{"compound": "GaN (gallium nitride)", "system": "Ir-for-Ga substitution (IrGa), most stable geometry for each charge state", "method": "HSE06 hybrid DFT", "remark": "not checked against measurements", "relaxation volume of the defect with charge 0 [Å3]": 4.6, "strain derivative of the formation energy in charge state 0 under tensile biaxial strain in the (001) plane [meV/%]": -155, "strain derivative of the defect formation energy for uniaxial stress along [100] (tensile strain positive), charge state 0, minimum over defect orientations [meV/%]": -66, "dE_f/dε for uniaxial stress ∥ [100] (ε > 0 in tension, q = 0, max. over orientations) [meV/%]": -46}